formula  symmetry  case  functional  remark  result
Ga2TeS  -  Sn substituting for Ga (next to 1 Ga and 3 Te) in a sheet, 1 in 18  HSE06  doubtful  ionization potential 3.93 eV
rhombohedral ordered In0.5Ga0.5O  R-3m  (10-10) facet, 4.3 Å film  PBEsol  -  calculated band-gap energy 0.00 eV
HfZr2TiN4  P4mm  -  r²SCAN+D3(BJ)+SOC  -  density of states within about 0.4 eV of the Fermi energy 0.367 states/eV per atom
orthorhombic Ni2GaGe2 (nickel gallium germanide)  Pmmn  -  r2SCAN  -  density of states within about 0.2 eV of the Fermi energy 0.314 states/eV per atom
tetragonal TiTaCo2 intermetallic  P4/mmm  (110) facet, 8.0 Å film  PBEsol  -  specific surface energy 2.41 J m⁻²
orthorhombic Rb2Pt3S4 (rubidium platinum sulfide)  Fmmm  (110) facet, 5.5 Å film  PBEsol  -  EA 3.13 eV
monoclinic Li3AlGa2O6 (lithium aluminum gallium oxide)  Cm  (010) facet, 13.8 Å film  HSE12  -  ionization potential 7.26 eV
Ta2Mo3S10 (tantalum molybdenum sulfide)  -  neutral Mo-on-Ta antisite (site 2 of 2) in a sheet, 30-atom cell, from the pure elements  r2SCAN  -  ΔEf 0.67 eV